| crystal | space group | system | functional | remark | result |
|---|---|---|---|---|---|
| ordered Ga₀.₅Al₀.₅As₀.₁₂₅P₀.₁₂₅Sb₀.₇₅ | Cm, no. 8 | external pressure of 3 GPa | TPSS | - | density of states within about 0.4 eV of the Fermi energy 0.049 states/eV per atom |
| Hf₃MoS₅Te₃ | P3m1, no. 156 | - | rev-vdW-DF2 | - | density of states within about 0.4 eV of the Fermi energy 0.424 states/eV per atom |
| VZnHgGa | Amm2 | - | HISS | - | density of states within about 0.4 eV of the Fermi energy 0.237 states/eV per atom |
| Pt₃AuSn₈ | R-3, no. 148 | external pressure of 3 GPa | r2SCAN meta-GGA | - | density of states within about 0.4 eV of the Fermi energy 0.464 states/eV per atom |
| MoTi3NiSi7 | Pmm2 | - | optPBE-vdW | - | density of states within about 0.4 eV of the Fermi energy 0.604 states/eV per atom |
| Ni₂In | Pnma, no. 62 | - | r2SCAN meta-GGA | - | density of states within about 0.4 eV of the Fermi energy 0.739 states/eV per atom |
| NaLi2MoO4 | P-421m | - | LAK | - | density of states within about 0.4 eV of the Fermi energy 0.177 states/eV per atom; spin polarisation of the electronic states near the Fermi level 85.03 %; highest spin magnetic moment among all atomic sites 0.899 μ_B |
| Ni₃Ag₂IrCu₉ | Cm, no. 8 | - | DFT (PBEsol) | - | density of states within about 0.4 eV of the Fermi energy 0.759 states/eV per atom; spin polarisation of the electronic states near the Fermi level -18.72 %; highest spin magnetic moment among all atomic sites 0.351 μ_B |
| Rh2Pt4In7Sn | Pm | - | HSE06 hybrid DFT | - | density of states within about 0.4 eV of the Fermi energy 0.363 states/eV per atom |
| Nb₂Pt₃S₆Se₄ | P3m1, no. 156 | - | OFR2 | - | density of states within about 0.4 eV of the Fermi energy 0.301 states/eV per atom |
| Hf₂Nb₂WC₅ | R3m, no. 160 | ordering with R3m symmetry, 10% of pairs unlike | r2SCAN meta-GGA | - | density of states within about 0.4 eV of the Fermi energy 0.293 states/eV per atom; relative energy vs. the R3m ordering with 20% heteroatomic pairs 21.45 meV atom⁻¹ |
| Ru3Pd3Al5Sn | Cmm2 | - | DFT-LDA | - | density of states within about 0.4 eV of the Fermi energy 0.266 states/eV per atom |
| TiNi₅ | P6₃/mmc, no. 194 | - | r2SCAN+rVV10 | - | density of states within about 0.4 eV of the Fermi energy 1.193 states/eV per atom; relative total energy (Cmmm phase taken as zero) 115.0 meV atom⁻¹ |
| TiMo₃Se₂Te₆ | P3m1, no. 156 | -1.5% biaxial strain parallel to (0001) | r2SCAN meta-GGA | - | density of states within about 0.4 eV of the Fermi energy 0.302 states/eV per atom |
| Mo₆W₅Ru | Immm, no. 71 | - | DFT (PBEsol) | - | density of states within about 0.4 eV of the Fermi energy 0.768 states/eV per atom |
| Mo₃VSe₈ | P-6m2, no. 187 | - | AM05+SOC | - | density of states within about 0.4 eV of the Fermi energy 0.214 states/eV per atom; highest spin magnetic moment among all atomic sites 0.798 μ_B; maximum magnitude of the site-projected orbital moment 0.008 μ_B |
| W₃ZrS₇Te | P3m1, no. 156 | - | SOGGA | - | density of states within about 0.4 eV of the Fermi energy 0.157 states/eV per atom |
| In8Bi2AsP3 | Pm | - | PBEsol+D3(BJ) | - | density of states within about 0.4 eV of the Fermi energy 0.372 states/eV per atom |
| elemental phosphorus | Pa-3, no. 205 | external pressure of 4.5 GPa | rev-vdW-DF2 | doubtful | density of states within about 0.4 eV of the Fermi energy 0.370 states/eV per atom |
| ordered NbS₀.₂₅Se₁.₅Te₀.₂₅ | Cm, no. 8 | - | vdW-DF-cx | - | density of states within about 0.4 eV of the Fermi energy 0.724 states/eV per atom |
| Ti₃VSe₃Te₅ | P3m1, no. 156 | - | HSE06 hybrid DFT | - | density of states within about 0.4 eV of the Fermi energy 0.149 states/eV per atom; spin polarisation of the electronic states near the Fermi level 21.06 %; highest spin magnetic moment among all atomic sites 1.582 μ_B |
| FeCuSi | Cmcm, no. 63 | - | GAM | - | density of states within about 0.4 eV of the Fermi energy 0.495 states/eV per atom; highest spin magnetic moment among all atomic sites 2.200 μ_B |
| Mn2AlSi | I4/mmm | spins ferromagnetic | DFT-LDA | - | density of states within about 0.4 eV of the Fermi energy 0.729 states/eV per atom; spin polarisation of the electronic states near the Fermi level -36.67 %; highest spin magnetic moment among all atomic sites 1.869 μ_B |
| Co₂ZnGa | I4/mmm, no. 139 | - | HISS | - | density of states within about 0.4 eV of the Fermi energy 0.189 states/eV per atom; highest spin magnetic moment among all atomic sites 1.749 μ_B |